First-principles data

- AlSb (space group F4̄3m): DFT-r2SCAN max. Γ phonon freq. (computed cell) 342.8 cm-1
- Ga₂InAsSb₂ (space group Imm2): PET-OMAD-S (machine-learned potential) max. Γ phonon freq. (computed cell) 221.6 cm-1
- MgY₂Ni (space group Cmmm): MACE-MPA-0 (machine-learned potential) max. Γ phonon freq. (computed cell) 201.9 cm-1
- LiAgTa2O6 (space group R3): DFT-r2SCAN max. Γ phonon freq. (computed cell) 920.6 cm-1, mixing enthalpy with respect to R3c LiTaO₃ and R3c AgTaO₃ 26.55 meV atom⁻¹